Calculated properties

DD-PBE0 on HSE06 geometries run on hexagonal La₂O₃, C substituting for La (CLa), charge +3, spin 1, about C1 symmetry, nucleus: La with 7 O at 2.35 to 2.77 Å, 2.77 Å from the atom with the most spin (remark: a lower, rearranged state exists; not fully relaxed; the isotropic part lacks core polarization) finished: isotropic HFCC for lanthanum-139 = -9.99 MHz, ¹³⁹La dipolar hyperfine term A_dip (A∥ = A_iso + 2A_dip) = 0.79 MHz